First-principles data

Compound  Symmetry  Case  experiment  Theory  Remark  Result
Pd3S2  R32  (01-12) surface  -  RPBE  -  surface energy per unit area 0.35 J m⁻²
O5Sc2Ti  #1  -  -  r2SCAN, of the electrons alone, at long wavelengths  -  birefringence δ 0.034; refraction index 2.084
MnHf3Ti7WO24  P1  -  -  r2SCAN  the magnetic order is undecided  maximum local magnetic moment 4.16 Bohr magnetons; magnetisation μ_0M 0.14 T
Ge2Ru4SiSn  #1  (2-10) surface plane  -  r2SCAN  -  surface energy per unit area 1.74 J m⁻²
NiOs9Cu6Zn2H2  P3m1  -  -  r2SCAN  -  ⟨γ⟩_Wulff 0.69 J m⁻²; percentage of total facet area from the dominant form in the equilibrium morphology 81 %; flatness of the Wulff construction 7.64; elongation of the Wulff shape 1; degree of sphericity of the equilibrium crystal habit 0.50; E_form (5 nm NP) 0.176 eV per atom
HfNbC2  P4/mmm  -  -  r2SCAN  -  density 10.38 g/cm^3; energy relative to competing phases 16 meV atom⁻¹; cohesive energy (E_coh) 7.87 eV per atom; electronic density of states at the Fermi level N(E_F) 0.29 per eV per atom
BaCdMgTe3  #63  (011) surface plane  -  r2SCAN  -  surface energy per unit area 0.31 J m⁻²
Mg2N3Re  #2  spin polarization neglected  -  r2SCAN  -  density 7.85 g/cm^3; cohesive energy (E_coh) 4.88 eV per atom; electronic density of states at the Fermi level N(E_F) 0.243 per eV per atom
Ba2BiInO6  #225  -  -  r2SCANh  -  theoretical minimum vertical gap between the valence and conduction bands 0.99 eV; density 7.69 g/cm^3; energy relative to competing phases -37 meV atom⁻¹
NbOsTa2W5  #12  (40-1) surface plane  -  r2SCAN  -  surface energy per unit area 3.32 J m⁻²
bixbyite O3Tm2  -  -  density 8.77 g/cm³ (cubic)  r2SCAN  -  density 9.15 g/cm^3; energy relative to competing phases -627 meV atom⁻¹
Al3CsIr4Sn  #129  (001) surface plane  -  r2SCAN+rVV10  -  electron work function 1.72 eV
NaTi2N3  P-3m1  (01-13) surface  -  r2SCAN  -  surface energy per unit area 1.19 J m⁻²
Cu8GdMg3PSe12Si4Te3  #6  -  -  HSE06  -  theoretical electronic band gap 1.71 eV
InO4P  #141  -  InO4P (orthorhombic, Cmcm): density 4.828 g/cm³  HSE06  -  theoretical minimum vertical gap between the valence and conduction bands 5.14 eV; density 5.27 g/cm^3
NTa2  #162  dilute solid solution of ruthenium  -  r2SCAN  -  E_sol(Ru_Ta) 1.86 eV; solution energy of Ru on the Ta site at saturation 2.33 eV; relaxation volume of Ru on the Ta site -2.2 Å^3; solute–vacancy binding energy of Ru substituting for Ta 1.20 eV